Computed values

HISS gives La₂Ni₂Al (space group Immm, No. 71) a density of states within about 0.2 eV of the Fermi level of 0.510 states/eV per atom.
PBEsol on HSE06 bands+SOC predicts that BeZnS2 (space group R3m) (remark: doubtful) has a hole mobility at 300 K (in the basal plane) of 82.94 cm²/(V s), a hole mobility at 300 K (along c) of 32.38 cm²/(V s), a hole mobility at 300 K (in the strained plane, on average) of 82.94 cm²/(V s) and a hole mobility at 300 K (normal to the strained plane) of 32.38 cm²/(V s).
r2SCAN+D3(BJ)-ATM+SOC gives Hf₃TiCN₃ (space group P4/mmm, No. 123) a volume of 11.3 Å³ per atom.
DFT-PBEsol predicts that Sr₄IrAu (space group P4/mmm, No. 123) has a volume of 32.7 Å³ per atom.